r2SCAN+D3(BJ) run on In3GaTeSe3 in P3m1, Si substituting for In (next to 1 In and 3 Se), 16.7% Si finished: lattice parameter a = 4.031 Å, cell length c = 16.62 Å, average distance from the impurity site to the 4 nearest atoms = 2.494 Å, atomic volume change ΔΩ/Ω0 = -1.939 %